Compound & Symmetry & Case & Method & Remark & Total spin magnetic moment of the cell [Bohr magnetons] & Largest local spin magnetic moment μ$_{spin}$ [Bohr magnetons] \\
\hline
orthorhombic AlNbO$_{4}$ & Pnc2, #30 & neutral antisite niobium on the aluminum sublattice (Nb$_{\mathrm{Al}}$), 48-atom simulation cell & DFT-PBE & - & 2 & 0.894 \\
orthorhombic SrHfO$_{3}$ & Imma, #74 & strontium-site potassium (K$_{\mathrm{Sr}}$), 1/6 substitution & DFT-PBE & doubtful: the moment doesn't fit the electron count, so bands are partly filled on this k-mesh & 0.790 & 0.057 \\
In2AsSb & P3m1 & Sn substituting for Sb (site 1 of 3), 1 in 9 & r²SCAN+D3(BJ)-ATM & doubtful & 0.337 & 0.032 \\
hexagonal Sr$_{3}$SeTe$_{2}$ & P$\bar{6}$m2, #187 & neutral missing selenium atom (V$_{\mathrm{Se}}$), 24-atom simulation cell & DFT (r2SCAN) & - & 0.000 & 0.000 \\
GeHfO4 & P63mc & As substituting for O (site 1 of 2), 1 in 24 & r²SCAN+D3(BJ)-ATM & - & 1 & 0.335 \\
orthorhombic GaAlAsP & I2$_{1}$2$_{1}$2$_{1}$, #24 & arsenic-site germanium (Ge$_{\mathrm{As}}$), 1/8 substitution & DFT-PBE & doubtful & 0.184 & 0.030 \\
ilmenite NiTiO3 & R-3 & Ga substituting for Ni, 1 in 8 & AM05 & - & 13 & 1.427 \\
monoclinic GeSi$_{2}$N$_{4}$ & Cc, #9 & neutral missing silicon atom (V$_{\mathrm{Si}}$) (site 1 of 2), 28-atom simulation cell & DFT (r2SCAN) & - & 4 & 0.528 \\
RbMgBO3 & P63/mmc & neutral Mg vacancy, 36-atom cell & DFT-PBEsol & - & 1.923 & 0.112 \\
2H ε-GaSe & - & neutral antisite gallium on the selenium sublattice (Ga$_{\mathrm{Se}}$) (site 1 of 2), 32-atom simulation cell & optB86b-vdW & doubtful: the moment doesn't fit the electron count, so bands are partly filled on this k-mesh & 0.556 & 0.110 \\
Mg4ZrSnO8 & P2/m & Bi substituting for Mg (site 2 of 2), 25% Bi & DFT-PBEsol & doubtful & 0.151 & 0.073 \\
monoclinic KH$_{2}$N & P2$_{1}$/m, #11 & neutral native nitrogen interstitial (N$_{\mathrm{i}}$), 32-atom simulation cell & DFT (r2SCAN) & - & 1 & 0.319 \\